Computed values

glassy InGaZnO4, Zn atom (neighbours O at 1.88, 1.89 and 1.94 Å; nearest metal Zn at 2.84 Å; 2.19 Å from the defect) at an O vacancy (charge +2; the missing O was bonded to 2 In and 2 Zn; nearest metals Zn at 2.2 Å, In at 2.4 Å, In at 2.4 Å, Ga at 3.0 Å and Zn at 3.5 Å) by HSE06 ΔSCF on r2SCAN geometries (remark: not checked against measurements; a learned potential made the glass; includes a lasting rearrangement of the glass; without the cell's charged background, about 0.2 eV higher per unit of positive charge) -> Zn 2p BE shift vs. mean Zn BE of the defect-free film 0.90 eV